crystal; case; theory; remark; net Mo growth per cycle (100 °C) [atoms/nm²]
thermal ALD of Mo on Mo(321) from MoCl4, then HCOOH; doses: 10 Pa for 2 s then 100 Pa for 10 s, with 5 s purges; a mean-field microkinetic model on r2SCAN+rVV10//rev-vdW-DF2 (worse than guessing on published processes); "this model missed its lab check; every site acts as a step edge in the model; no growth of Mo; that may be false, as this functional puts deposition too far uphill"; 0.00